DFT results

r2SCAN gives tetragonal V₂WRe₄Al (No. 139) a calculated density of 15.39 g/cc, a ΔE vs. competing phases of 3 meV per atom, an E_coh of 6.72 eV per atom and a density of states at the Fermi level of 0.38 per eV per atom.

r2SCAN+rVV10 predicts that orthorhombic CaIn₂S₄ (No. 66) has a shear modulus G of 22 GPa and a modulus of elasticity of 57 GPa.

r2SCAN+rVV10 predicts that ZnGe4(AsO4)6 (R-3) has a computed minimum direct energy gap of 3.48 eV.

r2SCAN+rVV10 predicts that trigonal Tl₄Cu₅Sc₉S₁₈ (No. 157) has a calculated density of 4.53 g/cc, a ΔE vs. competing phases of 48 meV per atom and an E_coh of 4.93 eV per atom.

r2SCAN gives cubic RbBa₇Lu₄Bi₄O₂₄ (No. 215) a magnetic moment of 0.0 μB per atom.

r2SCAN gives a (110) slab of orthorhombic Cs₂P₂S₆ (No. 71) a surface energy per unit area of 0.1 J/m².

r2SCAN predicts that rhombohedral Ba₄HfO₆ (No. 167) has an atomic volume of 18 Å3/atom.

r2SCAN gives Pa5Co22Sn3 (P3m1) a magnetic moment of 0.9 μB per atom.